Computed values

Calculations on ordered HgSn$_{0.5}$Ge$_{0.5}$As$_{1.5}$P$_{0.5}$ [#1] with MACE-MPA-0+D3(BJ) (machine-learned potential) yield a formation energy from the elements of 0.06 eV per atom.
With DFT (PBEsol), we obtain for AgAl4InSe8 [P-42m] a formation energy from the elements of -0.68 eV per atom.
With r2SCAN+rVV10, we obtain for ordered Co$_2$WSi$_{0.5}$Ge$_{1.5}$ [#38] a formation energy from the elements of 0.27 eV per atom.
Calculations on IrCo$_3$Ti$_4$Ge$_4$ [#6] with MS0 (remark: doubtful: it includes the strain energy of another functional's geometry) yield a formation energy from the elements of -0.71 eV per atom.